DFT results

DFT-r2SCAN predicts that a Zn atom (bonded to 4 O; 3.75 Å from the defect) at an O vacancy (charge 0; the missing O was bonded to 2 Ga and 1 Zn; nearest metals Ga at 1.3 Å, Ga at 1.5 Å, Zn at 2.6 Å, Zn at 3.1 Å and Zn at 3.1 Å) in amorphous Ga-Zn oxide (Ga:Zn = 1:5) (remark: not checked against measurements; a learned potential made the glass; with the core hole its sign may differ) has a Zn 1s binding energy shift in the initial-state approximation, relative to the Zn mean in the pristine film of 0.27 eV and a Zn 1s binding energy shift without final-state effects, relative to the same atom in the absence of the defect of 0.57 eV.